Calculated properties

Formula	Symmetry	Functional	Result
Hf<sub>2</sub>TiAgN	P4/mmm, tetragonal	r2SCAN	ρλ along the worst axis 25.8 ×10⁻¹⁶ Ω m²
Sc<sub>2</sub>Zr<sub>4</sub>Sn<sub>3</sub>N<sub>3</sub>	C2/c, monoclinic	r2SCAN	ρλ along the worst axis 27.0 ×10⁻¹⁶ Ω m²
LaNi3Pd2	P6/mmm	r2SCAN	ρλ along the worst axis 14.7 ×10⁻¹⁶ Ω m²; spin polarization of the current 24 %
Ni8AlSi2	Immm	r2SCAN	ρλ along the worst axis 19.5 ×10⁻¹⁶ Ω m²
Y<sub>2</sub>Ir<sub>5</sub>Zn<sub>5</sub>	Pmmm, orthorhombic	r2SCAN	ρλ along the worst axis 25.9 ×10⁻¹⁶ Ω m²
La<sub>5</sub>Si<sub>3</sub>	P6<sub>3</sub>/mcm, hexagonal	r2SCAN	ρλ along the worst axis 51.7 ×10⁻¹⁶ Ω m²; spin polarization of the current 15 %
V6CP2	C2/m	r2SCAN	ρλ along the worst axis 16.1 ×10⁻¹⁶ Ω m²
SrMoCoP2	I-4m2	r2SCAN	ρλ along the worst axis 57.0 ×10⁻¹⁶ Ω m²